We ran DFT-r2SCAN on YPt2Ge2 [P4/nmm] and found that its density of states within about 0.4 eV of the Fermi level is 0.478 states/eV per atom.
When a neutral v_Ca center in a sheet of CaMnCl6 (cell size N_atoms = 32) is calculated with DFT-PBEsol, the work function is 7.38 eV.